Formula, Case, Functional, Remark, Result
Ga vacancy holding 3 added H near the Al2SiO5-on-GaN(0001) interface, "interface 1 (Al2SiO5 on Ga-polar GaN(0001)), 3.5 Å into the GaN", HISS, one site in one model; a metastable level in HSE06; includes a wider rearrangement of the stack; an unsure charge correction; its depth differs with its charge; the same calculation in HSE06 missed its lab check, Fermi level position above the GaN VBM where the stable charge state changes between +5 and +4 2.15 eV; Fermi level position above the GaN VBM where the stable charge state changes between +4 and +3 1.89 eV; Fermi level position above the GaN VBM where the stable charge state changes between +3 and +2 2.10 eV
N vacancy near the interface of SiO2 deposited on the polar faces of GaN, "interface 2 (SiO2 on N-polar GaN(000-1)), 5.9 Å into the GaN", HISS, one site in one model; a metastable level in HSE06; an unsure charge correction; the same calculation in HSE06 missed its lab check, Fermi level position above the GaN VBM where the stable charge state changes between +3 and +2 1.20 eV